DFT results

Formula	Case	Functional	Remark	Result
β-Ga2O3	O vacancy adjacent to a N substitutional on O, on the O site with 4 Ga neighbours at a mean 2.01 Å and the O site with 4 Ga neighbours at a mean 2.01 Å, net spin 1 μB at charge +2 and 0 μB at charge +1, in a metastable form at charge +2	HSE06 + one-dimensional multiphonon theory	the host also self-traps holes; the repulsion is overstated; such values missed their lab check badly, and real capture can be far faster	direct multiphonon capture cross-section at 300 K (hole capture at charge +1) 6.6e-20 cm²; direct multiphonon capture cross-section at 150 K (hole capture at charge +1) 2.3e-21 cm²; direct multiphonon capture cross-section at 450 K (hole capture at charge +1) 3.1e-19 cm²; direct multiphonon capture coefficient at 300 K (hole capture at charge +1) 4e-13 cm³/s; activation energy of the capture cross-section near 300 K (hole capture at charge +1) 0.11 eV
anatase-phase TiO2/GeO2 superlattice with (100) interfaces	3 and 1 cation planes in turn, stress-free, space group Pmma, the ideal anatase cell's axes	DFT (PBEsol)	the same calculation in r2SCAN+rVV10 missed its lab check	soft-mode frequency along a 256 cm-1; soft-mode frequency along b 253 cm-1; soft-mode frequency along c 345 cm-1; soft-mode share of the ionic permittivity along a 0.59; soft-mode share of the ionic permittivity along b 0.49; soft-mode share of the ionic permittivity along c 0.53
hydroxylated monoclinic HfO2(-111) surface (2.3 terminal OH/nm², 2.3 bridging OH/nm²)	I atom (bonded to Hf of the surface; accepting 2 H bonds from O) of reacted SiI4 (split into I3Si (on Hf and O) and I (on Hf)), coverage 0.76 per nm²	HSE06 ΔSCF on r2SCAN+rVV10 geometries	not checked against measurements; other products may be lower	core-level I 3d5/2 binding-energy shift (relative to I bonded to Si in gaseous SiI4) -2.91 eV
rutile TiO2 with 1 Ti replaced by Be and 2 by Sb in a supercell of 16 formula units	lowest arrangement found, stress-free, space group P1	r2SCAN+rVV10	not checked against measurements; the rutile cell is partly reconstructed; the rutile cell can't hold a distortion that may lower it	largest displacement of O from its ideal site 0.27 Å
hydroxylated α-Al2O3(0001) (15.3 bridging OH/nm²)	C atom (in C4H13N2Si; bonded to 3 H and N; one of 4 alike) of the adsorbed product of the step O-H* + SiH(NMe2)3 → O-SiH(NMe2)2* + HNMe2, coverage 0.73 per nm²	HSE06 ΔSCF on r2SCAN+rVV10 geometries	not checked against measurements; the product may have lower forms	core-level C 1s binding-energy shift (relative to C bonded to 3 H and N in gaseous SiH(NMe2)3) -0.89 eV
shorted Mo(110)/w-Al0.67Sc0.33N(0001)/W(110) stack, listed bottom/film/top	8 cation planes thick, ordered alloy with zigzag chains of the rarer cation, bcc Mo and bcc W strained to fit the film, abrupt single-domain model, polarized toward the top interface	PBEsol on r2SCAN+rVV10 geometries	not checked against measurements	out-of-plane electric field in the film (negative if it opposes the polarization) 2.2 MV/cm
amorphous In-Ga oxide (In:Ga = 1:5)	O atom (bonded to 1 In and 2 Ga at 1.84 to 2.07 Å), defect-free, quenched sample 4	r2SCAN meta-GGA	such values missed their lab check; a learned potential made the glass	quadrupole coupling C_Q of ¹⁷O 4.62 MHz; field-gradient asymmetry η 0.63
rutile O2Ti	Hg substitutional on Ti, net spin 0 μB at charge 0 and 1 μB at charge -1, in a metastable form at charge -1	r2SCAN meta-GGA	one charge is never the lowest (negative U); one charge would lose its carrier to a band; depends on the cell's size; such values missed their lab check	relaxation energy (charge 0, from the geometry of charge -1) 0.28 eV; Huang Rhys factor (charge 0, from the geometry of charge -1) 4.6; effective phonon energy (charge 0, along the 0/-1 configuration coordinate) 15 meV; relaxation energy (charge -1, from the geometry of charge 0) 0.29 eV; Huang Rhys factor (charge -1, from the geometry of charge 0) 4.8; effective phonon energy (charge -1, along the 0/-1 configuration coordinate) 15 meV
(001) surface of monoclinic WO3, bare at first, after ligand exchange of 5.5 O per nm² at a ratio of 2 F per O	1.08 nm² cell	rev-vdW-DF2//r2SCAN+rVV10	a rebuilt layer, which a real surface needn't reach	shift of the vacuum level from the unmodified surface (against the potential deep in the slab) 0.89 eV
initial intermediate of aqueous F⁻ cleavage of the Si-Ge bond in SiH2(GeH3)-GeH3, a cluster model for SiGe	6 further explicit waters, etchant at 1 mol/L, associative path; at this point: adduct	B3LYP-D4/C-PCM	-	Si-Ge distance (bond to the leaving group) 2.393 Å; Si-F distance (new bond) 1.928 Å; angle between the new bond and the bond to the leaving group 90 degrees
adsorbate-free Co(0001)	Cl atom (bonded to Ti, and to Co of the surface; one of 2 alike) of intact adsorbed TiCl4, coverage 1.19 per nm²	r2SCAN ΔSCF on r2SCAN+rVV10 geometries	not checked against measurements	core-level Cl 2p3/2 binding-energy shift (relative to Cl bonded to Ti in gaseous TiCl4, after adding the adsorbate-free surface's work function) -2.65 eV; initial-state part of the Cl 2p3/2 shift (relative to Cl bonded to Ti in gaseous TiCl4, after adding the adsorbate-free surface's work function) -0.25 eV; final-state (screening) part of the Cl 2p3/2 shift (relative to Cl bonded to Ti in gaseous TiCl4, after adding the adsorbate-free surface's work function) -2.40 eV
dissociation of adsorbed Si2Cl6 into adsorbed SiCl2SiCl3 and adsorbed Cl on the Si-terminated (011) surface of IrSi (b < a < c setting) precovered with 10.2 P per nm²	1.57 nm² cell	harmonic transition-state theory on optB88-vdW//rev-vdW-DF2	the same calculation in rev-vdW-DF2 missed its lab check on clean surfaces' barriers; the saddle has no imaginary mode on a rigid slab; DFT didn't follow the whole path	log10 of the forward rate constant in s⁻¹ (200 °C) 5.5; log10 of the forward rate constant in s⁻¹ (300 °C) 6.7; log10 of the forward rate constant in s⁻¹ (400 °C) 7.6; log10 of the reaction probability per collision from the gas (300 °C) -4.4
one Kr atom on free-standing monolayer h-BN with a triangular 16-atom hole (ten B and six N) whose 12 rim atoms are replaced by O	the relaxed defect's two sides differ, and one is called the upper, in its physisorption well on the upper side	HSE06-D3(BJ) on r2SCAN+rVV10 geometries	-	calculated gap between the filled and empty levels at Γ (in a periodic sheet of 112 atoms) 6.04 eV
Nb2O5 with an amorphous structure	reaction Nb-O + HBr → Nb-Br + H-O of one molecule with one Nb-O bond, at one 1.91 Å bond picked as typical, with the attacked Nb bonded to 5 O, and the leaving O to 2 Nb at an angle of 151° to the bond	r2SCAN+rVV10	this method missed its lab check on reaction energies; a learned potential made the glass; other bonds change too; the search is unsure in glasses with a metal; the molecule splits at another bond first; the attacked bond doesn't fully break	reaction energy (from the free gas and the empty glass, negative if favourable) -0.11 eV
adsorbate-free Ta(110)	C atom (in C2H5Zn; bonded to 3 H and C) of reacted ZnEt2 (split into C2H5Zn (on Ta) and C2H5 (on Ta)), coverage 0.81 per nm²	RPBE ΔSCF on r2SCAN+rVV10 geometries	its lab check passed, but had no case like this; other products may be lower; a charge-transfer final state, so the main line may lie higher	core-level C 1s binding energy (from the Fermi level, calibrated to one measured line) 284.43 eV
an extra S atom in amorphous TiSi	in one cell, at the highest saddle of the easiest endless path, with nearby atoms Si 2.20, Ti 2.25, Ti 2.32, Ti 2.33 Å away, without zero-point energy	RPBE on rescaled r2SCAN geometries	not checked against measurements; a site's energy may be too low, if the glass itself settled; a most stable site has a host atom moved to another place, and a lower one may have been missed; one hop may have a higher saddle; an unconverged hop may be higher; for H in metallic glasses such barriers are mostly above the measured ones; a learned potential made the glass	activation energy of diffusion 2.50 eV